Computed values

W2NdKO8 in C2/m, monoclinic by PBEsol (remark: doubtful) -> theoretical highest occupied to lowest unoccupied eigenvalue gap 0.516 eV
CoVSi in R-3m, rhombohedral, Mn dopant on a Co site (Mn_Co) (next to 2 Si and 6 V), Mn doping level: 25% by HSE06 -> theoretical highest occupied to lowest unoccupied eigenvalue gap 0.000 eV
Ga6PAs2Sb3 in P1, Te substituting for Sb (site 3 of 3), 1 in 6 by PBEsol -> theoretical highest occupied to lowest unoccupied eigenvalue gap 0.000 eV
GaIn5P3As3 in Pm, monoclinic, Mg dopant on an In site (Mg_In) (site 2 of 5), on 1 of 10 sublattice sites by BLYP -> theoretical highest occupied to lowest unoccupied eigenvalue gap 0.000 eV